Calculated properties

According to DFT-HSE06, an O atom (bonded to 2 Hf at 1.91 to 1.98 Å with an angle of 155°; 3.1 Å into the amorphous HfO2 from the interface) in a stack of amorphous HfO2 on amorphous Al2O3 (remark: one small model of the interface) has a ground-state O partial charge from intrinsic atomic orbitals of -0.71 e. According to DFT-HSE06, an O atom (bonded to 2 Si at 1.62 to 1.64 Å with an angle of 132°; 5.3 Å from the defect's centre; 1.6 Å into the amorphous SiO2 from the interface) at a regular Si-Si bond with added F (charge 0; spin moment 1 μB; 0.5 Å into the Si from the interface) in a stack of SiO₂ on (001) silicon (model 3) (remark: one small model of the interface; the passivant doesn't stay bonded at the defect; the named bond stays whole, and another breaks) has a ground-state O partial charge from intrinsic atomic orbitals of -0.90 e. At the DFT-HSE06 level, an O atom (bonded to 2 Si at 1.60 to 1.62 Å with an angle of 166°; 0.9 Å into the amorphous SiO2 from the interface at the Si face (0001) of 4H-SiC) in a stack of SiO₂/4H-SiC (polar faces) (remark: one small model of the interface) shows a ground-state O partial charge from intrinsic atomic orbitals of -0.91 e. According to DFT-HSE06, an O atom (bonded to 2 Hf at 1.92 to 1.96 Å with an angle of 112°; 1.6 Å into the amorphous HfO2 from the SiO2/HfO2 interface nearest the channel's lower face) in a stack of HfO₂-on-SiO₂ dielectric stack on the (110) surface of silicon (remark: one small model of the interface) has a ground-state O partial charge from intrinsic atomic orbitals of -0.71 e. At the DFT-HSE06 level, an O atom (bonded to 2 Ge at 1.74 to 1.75 Å with an angle of 142°; 5.0 Å into the amorphous GeO2 from the interface) in a stack of GeO₂ on (001) germanium (model 2) (remark: one small model of the interface) shows a ground-state O partial charge from intrinsic atomic orbitals of -0.85 e. At the DFT-HSE06 level, an O atom (bonded to 3 Al at 1.70 to 1.88 Å; 5.0 Å from the defect's centre; 5.1 Å into the amorphous Al2O3 from the interface at the Ga face (0001) of GaN) at an O vacancy (charge 0; 3.6 Å into the amorphous Al2O3 from the interface at the Ga face (0001) of GaN) in a stack of Al₂O₃ film on the GaN(0001) substrate (remark: one small model of the interface; the glass has partly ordered) shows a ground-state O partial charge from intrinsic atomic orbitals of -0.92 e. At the DFT-HSE06 level, an O atom (bonded to 1 Si at 1.58 Å and 1 In at 1.98 Å with an angle of 141°; 2.1 Å into the amorphous SiO2 from the interface) in a stack of amorphous SiO2 on amorphous InGaZnO4 (remark: one small model of the interface) shows a ground-state O partial charge from intrinsic atomic orbitals of -0.91 e. At the HSE06 on HSE06+D3(BJ) geometries level, an O atom (bonded to 2 Hf at 1.94 to 1.99 Å with an angle of 110°; 0.0 Å from the defect's centre; 1.2 Å into the amorphous HfO2 from the interface) at an O dangling bond (backed by two Hf) (charge -1; 1.2 Å into the amorphous HfO2 from the interface) in a stack of amorphous HfO₂ film on a monolayer of MoS₂ (remark: one small model of the interface) shows a ground-state O partial charge from intrinsic atomic orbitals of -0.76 e. At the DFT-HSE06 level, an O atom (bonded to 2 Hf at 2.04 to 2.05 Å and 1 La at 2.29 Å; bonded to the added La; 2.0 Å into the monoclinic HfO2 from the interface) at an O vacancy with 2 La in place of 2 Hf beside it (charge -1; spin moment 1 μB; 0.9 Å into the monoclinic HfO2 from the interface) in a stack of (001)-oriented monoclinic HfO₂ on amorphous SiO₂ (remark: one small model of the interface; includes a wider rearrangement of the stack) shows a ground-state O partial charge from intrinsic atomic orbitals of -0.72 e. According to DFT-HSE06, an O atom (bonded to 2 Si at 1.63 Å with an angle of 154°; 4.5 Å into the amorphous Si4O5N2 from the interface) in a stack of Si4O5N2 on Si(001) (remark: one small model of the interface) has a ground-state O partial charge from intrinsic atomic orbitals of -0.92 e. According to DFT-HSE06, an O atom (bonded to 2 Al at 1.71 to 1.76 Å with an angle of 150°; 2.1 Å into the amorphous Al2O3 from the interface) in a stack of Al₂O₃-covered, arsenic-terminated In₀.₅Ga₀.₅As(001) (remark: one small model of the interface; the alloy is an ordered stand-in) has a ground-state O partial charge from intrinsic atomic orbitals of -0.93 e. At the DFT-HSE06 level, an O atom (bonded to 1 Al at 1.81 Å and 2 Zr at 2.12 to 2.14 Å; 0.1 Å into the amorphous Al2O3 from the interface) in a stack of amorphous ZrO₂ film on amorphous Al₂O₃ (remark: one small model of the interface) shows a ground-state O partial charge from intrinsic atomic orbitals of -0.85 e. At the DFT-HSE06 level, an O atom (bonded to 3 Al at 1.74 to 1.81 Å; 4.7 Å into the amorphous Al2O3 from the interface) in a stack of amorphous Al₂O₃ film on amorphous Si₃N₄ (remark: one small model of the interface) shows a ground-state O partial charge from intrinsic atomic orbitals of -0.89 e. According to DFT-HSE06, an O atom (bonded to 1 Ga at 1.85 Å and 2 Zn at 1.90 to 1.95 Å; 4.6 Å from the defect's centre; 1.7 Å into the amorphous InGaZnO4 from the interface) at an O vacancy with added N (charge -1; 2.5 Å into the amorphous InGaZnO4 from the interface) in a stack of amorphous Al₂O₃ film on amorphous InGaZnO₄ (remark: one small model of the interface; includes a wider rearrangement of the stack) has a ground-state O partial charge from intrinsic atomic orbitals of -1.13 e.